{"compound": "low-cristobalite SiO2(101) carrying 4.9 single silanol (≡Si–OH) sites per nm²", "system": "etch step (*O)3Hf(OH) + HF(g) → (*O)3HfF + H2O(g) (HF replacing OH; Hf in place of the reacting Si atom), lateral cell size: 1.63 nm²", "method": "HSE06-D3(BJ)//r2SCAN+rVV10 with a ωB97M-V cluster correction", "remark": "not checked against measurements; a lower adsorbed state, with the proton already passed, may exist", "energy change on adsorption of the intact reactant (negative if bound) [eV]": -0.74}
{"compound": "Si(100)-(2×1) surface with every surface dimer terminated by one Cl per atom", "system": "etch step (*Si)2(*SiCl)GeCl + Cl(g) → Ge-Cl-Si, with the radical bridging the two atoms whose bond has parted (Cl• breaking the Ge-Si dimer bond, from the Ge side; Ge in place of the reacting Si atom), in-plane supercell area: 1.18 nm2", "method": "HSE06-D3(BJ)//r2SCAN+rVV10", "remark": "not checked against measurements; without the halogen atom's spin-orbit coupling", "energy of adsorption before the reaction step (negative if bound) [eV]": -0.29}